First-principles data

formula	symmetry	theory	remark	electron band mass [m0]
tetragonal CaSiN2 (calcium silicon nitride)	I-42d	GGA-PBEsol	-	1.31
SbAs3O4F4	P1	HSE06+D3(BJ)	-	1.24
FrRuCl2F4	P-1	HSE06 hybrid DFT	not the ground state; doubtful	2.76
monoclinic Cu2 S2 Si1 Te2 Zn1	C2	GGA-PBEsol	-	0.13
orthorhombic Y3Sc2InN6 (yttrium scandium indium nitride)	Cmmm	SG4	-	0.23
orthorhombic BaPbSnO4 (barium lead tin oxide)	Cmcm	GGA-PBEsol	-	0.47
tetragonal ordered MgSi0.5Ge0.5As2	I-4	r2SCAN+rVV10	-	0.53
Ca4N2ClI	R-3m	DFT-LDA	-	0.52